Calculated properties

When the reaction Al-O + CH3OH → Al-OCH3 + H-O of one molecule with one Al-O bond in amorphous LaAlO3 (at one 1.72 Å bond picked for a low transition state, with the attacked Al bonded to 4 O, and the leaving O to 1 Al and 2 La at angles of 103° and 143° to the bond) is calculated with r2SCAN+rVV10 (remark: a learned potential made the glass; other bonds change too; rough, as the saddle's unstable mode wasn't resolved; the attacked bond doesn't fully break; a higher saddle may lie on the way), the zero-point energy (ZPE) contribution to the transition state energy, referenced to the isolated molecule and the empty glass is 0.05 eV. We ran HSE06 ΔSCF on HSE06+D3(BJ) geometries on an S atom (bonded to 3 Hf at 2.48 to 3.02 Å; 0.6 Å from the defect's centre; 0.5 Å into the amorphous HfO2 from the interface) at an O vacancy (charge 0; 1.1 Å into the amorphous HfO2 from the interface) in a stack of amorphous HfO$_{2}$ on single-layer MoS$_{2}$ (remark: atoms' shifts narrowly missed their lab check; one small model of the interface; includes a wider rearrangement of the stack; atoms move off their sites; includes this model's interface dipole) and found that its S 2p XPS shift relative to the mean line of pristine monolayer MoS$_{2}$ is -2.34 eV. When the decomposition of adsorbed Al(C$_{2}$H$_{5}$)$_{3}$ to adsorbed Al(C$_{2}$H$_{5}$)$_{2}$ and C$_{2}$H$_{5}$ over Al/Ir-terminated IrAl(110) with 15.6 preadsorbed iridium atoms per square nanometer (simulation cell of 1.02 nm² in the surface plane) is calculated with optB88-vdW//rev-vdW-DF2 (remark: the same calculation in rev-vdW-DF2 missed its lab check on clean surfaces' barriers; a bond is so stretched that an adsorbate may be little more than its pieces; an adsorbed state may be short-lived; it may split as it lands; no saddle, as the path falls straight to the products), the maximum energy along the proposed reaction path, relative to the adsorbed reactant is 0.09 eV. When Hf(HBr)(NH$_{2}$)Br$_{2}$* → Hf(NH$_{2}$)Br$_{2}$* + HBr* on Hf/N-terminated HfN(100) is calculated with RPBE//rev-vdW-DF2 (remark: a structure isn't fully relaxed; a bond is so stretched that an adsorbate may be little more than its pieces; freeing the products takes more than this barrier; the barrier may be far too high, as the path may not begin at the reactant's lowest pose; only an estimate, as no saddle converged; a reactant or product has no intact minimum), the barrier height from the adsorbed reactant to the transition state is 0.26 eV. When a (001) superlattice of perovskite CaTiO3 and CaHfO3 (1 and 1 cation planes in turn, stress-free, space group P21, pseudocubic axes a ≤ b) is calculated with r2SCAN+rVV10 (remark: not checked against measurements), the average polar displacement of Ti along a is 0.086 angstrom, the average polar shift of Ti in the b direction is 0.000 angstrom and the average polar displacement of Ti along c is 0.000 angstrom. When a Pt(110)/m-HfO$_{2}$(001) (P21/c)/Pt(110) capacitor under short-circuit boundary conditions (8-cation-layer film on the polar-phase lattice, 2-fold axis a parallel to the polar phase's long axis, fcc Pt coherently strained to the film, sharp interfaces, monodomain) is calculated with LDA on r2SCAN+rVV10 geometries (remark: not checked against measurements; the electrode is strained by up to 6.2%; an electrode reconstructed; an electrode reconstructed in the reference capacitor), the relative energy (same capacitor with a polar film = 0) is -28 meV per formula unit and the part of the energy relative to the polar capacitor that comes from the two interfaces and the field is 0.17 J m⁻². When an ordered monolayer of the phosphonic acid C6H7O3P (R-PO(OH)2 → RPO3H* + ½ H2, R = phenyl) on bare Nb(110) (4.34 molecules per nm², 2 per cell) is calculated with optB88-vdW on rev-vdW-DF2 geometries (remark: this kind of calculation missed its lab check; such changes were mostly too negative; noisy by about 0.05 eV), the Φ$_{coated}$ − Φ$_{uncoated}$ is -2.44 eV. We ran HSE06 on r2SCAN geometries on Si-doped BP (F-43m, 6.7×10²⁰ cm⁻³, 1.56% of B sites substituted) (without spin-orbit coupling, periodic arrangement of neutral dopant atoms, undoped bulk r2SCAN cell dimensions) (remark: this method missed its lab check) and found that its optical mass for the same number of electrons added to the frozen bands of the undoped host is 0.371 m0 and its unscreened intraband plasma energy ħω_p of the dopant-free host with the Fermi level rigidly shifted to the same electron density is 1.58 eV. We ran rev-vdW-DF2 on PtCl2(CO)2 adsorbed on Si-terminated PtSi(011) (axes b < a < c) precovered with 3.8 CH3 per nm² (1.58 nm² cell) (remark: the layer rearranges into a higher form than its reference, and a lower one may exist; an adsorbed state may be short-lived; it may split as it lands) and found that its net Bader charge of the adsorbate is -1.47 e, its change in surface work function after adsorption is 0.51 eV and its highest harmonic vibrational frequency of the adsorbate is 2047 cm-1. We ran rev-vdW-DF2 on AbC BaC-stacked ZrSSe on ZrS$_{2}$, with ZrSSe ordered S-Zr-Se from the bottom (atomic planes listed from the bottom, A/B/C for anions, layers strained to share one in-plane unit cell) (remark: not checked against measurements) and found that its computed bandgap energy is 0.4 eV. When an N atom (in a molecule with no bond to the surface; bonded to 2 C and W; one of 2 alike) of intact adsorbed W(NtBu)2(NMe2)2 on low-cristobalite SiO$_{2}$ (101) facet carrying trimethylsilyloxy groups at 2.4/nm² and OH at 2.4/nm² (adsorbate coverage of 0.61 per nm²) is calculated with PBEsol ΔSCF on r2SCAN+rVV10 geometries (remark: not checked against measurements; one of several forms of this termination), the N 1s binding energy shift with respect to N bonded to 2 C and W in gas-phase BTBMW is -0.88 eV. When the Mg$_{\mathrm{Hf}}$-Ta$_{\mathrm{Hf}}$ complex in hafnium oxide (HfO$_{2}$) (Pca2$_{1}$) (charge 0, spin 1/2, about C1 symmetry, nucleus: O with 2 Hf at 1.99 to 2.08 Å and 1 Mg at 2.14 Å, 2.66 Å from the atom with the most spin) is calculated with hybrid DFT (HSE06) (remark: this charge is never the stable one; the electron may be partly the host's own), the ¹⁷O hyperfine coupling (A$_{xx}$ + A$_{yy}$ + A$_{zz}$)/3 is -6.42 MHz, the anisotropic ¹⁷O hyperfine coupling constant b (A∥ = a + 2b) is -6.44 MHz, the ¹⁷O nuclear quadrupole coupling e²Qq/h is -1.16 MHz, the quadrupolar asymmetry parameter η$_{Q}$ is 0.52, the atomic spin population (Voronoi partitioning) is 0.035 electrons and the PAW-sphere s spin population of the atom is 0.001 electrons. When the reaction Rh(C2H4)2(acac)* → Rh(C2H4)(acac)* + C2H4* on Rh(111) precovered with 1.3 acac per nm² (1.57 nm² cell, acac: acetylacetonate) is calculated with harmonic transition-state theory on RPBE//rev-vdW-DF2 (remark: DFT didn't follow the whole path; may be too fast, as any rise to the separated fragments isn't counted), the log10 of the reactive sticking probability at 300 °C, assuming no blocking by the layer is -20.9. We ran HISS on N on O's site in cubic Sc2O3 (Ia-3) (net spin 2 μB at charge +3 and 1 μB at charge +2) (remark: one charge is never the lowest (negative U); such values missed their lab check) and found that its emission FWHM at 0 K for electron capture in charge state +3 is 0.69 eV. We ran DFT (r2SCAN) on a Ge$_{\mathrm{i}}$ center in zircon-type ZrSiO$_{4}$ (ground-state configuration along the migration path) (remark: depends on the cell's size; a rival form or path lies close; an unsure charge correction; not checked against measurements) and found that its relaxation volume for q = +4, E$_{F}$ at the VBM is 16.4 Å^3 and its ΔV$_{rel}$ (q = +4, E$_{F}$ = E$_{C}$) is 34.1 Å^3. When a Zn atom (neighbours O at 1.94, 1.98, 2.13 and 2.14 Å; nearest metal Zn at 2.65 Å; 5.09 Å from the defect) at an O vacancy holding one H (charge 0; as H on metal; the missing O was bonded to 2 Ga and 1 Zn; nearest metals Ga at 1.9 Å, Ga at 2.0 Å, Zn at 3.4 Å, Ga at 3.7 Å and Ga at 3.7 Å) in amorphous GaZnO_x (Ga/Zn = 1/1) is calculated with HSE06 on r2SCAN geometries (remark: a learned potential made the glass; this form is never the stable one in HSE06), the integrated s spin density within the atom's PAW sphere is 0.028 electrons, the p-orbital spin population in the atom's PAW sphere is 0.029 electrons and the d-orbital spin population in the atom's PAW sphere is 0.015 electrons.